Relaxed structures from a DFT study of the gas-phase oxidative addition Ir(C2H4)(acac) + HI → IrH(C2H4)(acac)I; acac: acetylacetonate

They can include metastable forms and fragments. Learned potentials proposed many of the starting structures.

A free molecule (7 C, 12 H, 1 I, 1 Ir and 2 O atoms, singlet), relaxed in ωB97X-D3(BJ):
23
pbc="F F F"
Ir 1.329 -0.002 -0.772
C 1.698 -1.526 -2.217
H 0.994 -2.341 -2.016
H 2.762 -1.785 -2.214
C 1.259 -0.382 -2.89
H 1.977 0.253 -3.415
H 0.218 -0.309 -3.22
C -2.792 -1.042 0.079
H -3.207 -0.705 -0.883
H -2.701 -2.138 0.031
H -3.479 -0.769 0.89
C -1.42 -0.442 0.26
O -0.594 -0.727 -0.667
C -1.149 0.343 1.395
H -1.969 0.494 2.096
C 0.087 0.91 1.737
C 0.229 1.668 3.032
H -0.704 1.695 3.609
H 0.558 2.694 2.808
H 1.023 1.198 3.633
O 1.168 0.853 1.053
H 0.928 1.291 -1.471
I 3.786 0.769 -0.857

The reactants' complex (7 C, 12 H, 1 I, 1 Ir and 2 O atoms, singlet), relaxed in ωB97X-D3(BJ):
23
pbc="F F F"
Ir 1.241 0.538 -0.469
C 1.275 1.893 -2.056
H 2.109 1.76 -2.758
H 0.292 1.932 -2.54
C 1.48 2.58 -0.83
H 2.473 2.977 -0.583
H 0.653 3.141 -0.38
C 0.087 -3 1.749
H 0.794 -2.881 2.584
H 0.515 -3.747 1.062
H -0.875 -3.365 2.133
C -0.039 -1.683 1.023
O 1.061 -1.228 0.56
C -1.298 -1.075 0.909
H -2.143 -1.597 1.359
C -1.574 0.149 0.273
C -2.989 0.672 0.248
H -3.702 -0.026 0.705
H -3.025 1.632 0.787
H -3.283 0.87 -0.793
O -0.729 0.905 -0.306
I 3.736 0.1 -0.602
H 3.942 -0.549 -2.076
